Simulation summary

According to PBEsol at r2SCAN's lattice, a carbon–lanthanum defect pair (CO–LaZr) in HfZrO4 in Pc (polar orthorhombic phase, Hf and Zr in alternate (001) planes, charge +1, at a 4-fold site of O, C1 symmetry) (remark: the structure may be metastable in r2SCAN) has a ⟨d(C–O)⟩ over 2 O neighbors of the defect C of 1.491 Å.